First-principles data

Formula & Space group & Functional & Remark & Excess enthalpy over a mechanical mixture of F$\bar{4}$3m CuI and F$\bar{4}$3m CuCl [meV per atom] \\
\hline
Cu$_2$ICl & P$\bar{4}$m2 & DFT (PBEsol) & doubtful: the cell and its end members may not have kept one structure & 26.22 \\